Computed values

G0W0@r2SCAN predicts that Li4P2O7 (P-1, triclinic) (gap: G0W0, wavelength: 150, thickness: 500) has a one-shot GW gap Eg to which the spectrum is adjusted of 9.61 eV.